Simulation summary

At the AM05 level, Ag6Au2Al (Immm) (remark: doubtful: it includes the strain energy of another functional's geometry) shows a ΔEf of -0.1 eV per atom.
According to SOGGA, orthorhombic Al5Co2Ni2Ru (Amm2) (remark: doubtful: it includes the strain energy of another functional's geometry) has a ΔEf of -0.6 eV per atom.
According to DFT (LDA), orthorhombic MoS4Ta (Pmma) has a ΔEf of -1.2 eV per atom.
Experimentally, Nb2O5 (phase not stated) has a formation enthalpy of -1899.5 kJ/mol, or -2.8125 eV/atom (powder, 298.15 K). According to DFT-r2SCAN, monoclinic niobium(V) oxide (Nb2O5) (C2/m) has a ΔEf of -2.8 eV per atom.